DFT results

r2SCAN+rVV10 gives the reaction In-O + CH3OH → In-OCH3 + H-O of one molecule with one In-O bond in amorphous In2O3 (at one 2.24 Å bond picked for a low transition state, with the attacked In bonded to 5 O, and the leaving O to 4 In at angles of 97°, 101° and 135° to the bond, in the product) (remark: a learned potential made the glass; other bonds change too; the molecule falls apart with no barrier) a q_Bader(attacked In) of 1.93 e, a QTAIM charge of the leaving O atom of -1.29 e, a Bader charge of the molecule-derived O of -1.25 e and an AIM charge on the hydrogen atom being transferred of 0.63 e.